Computed values

compound & symmetry & case & theory & result \\
\hline
InGaP2 & P3m1 & - & r²SCAN & unit-cell edge length a 4.002 Å; c lattice constant 6.624 Å; crystal density 4.455 g/cm³; ⟨dNN⟩ 2.413 Å; shortest interatomic distance 2.362 Å \\
WMoS4 & P-6m2 & point defect As_S (next to 3 W), 1 in 16 & rVV10 & unit-cell edge length a 3.234 Å; c lattice constant 12.33 Å; average distance from the dopant site to its 3 nearest neighbors 2.570 Å; lattice volume change on a per-atom basis 0.263 % \\